Computed values

| crystal | symmetry | system | theory | net magnetization [μB/atom] |
|---|---|---|---|---|
| cerium vanadate | C2/c, no. 15 | constrained to the CeNbO<sub>4</sub> lattice | SOGGA | 0.17 |